{"formula": "(101) surface of α-cristobalite SiO₂ with 4.9 Q³ silanols/nm²", "case": "band of the O-H stretch of OH bonded to Si (2 modes per cell) at the reacting site before the step O-H* + Si(nPr)Cl3 → O-SiCl3* + C3H8, cell covering 1.6 square nanometres", "xc": "rev-vdW-DF2", "remark": "such values missed their lab check in r2SCAN+rVV10", "harmonic wavenumber (intensity-weighted mean) [cm-1]": 3622}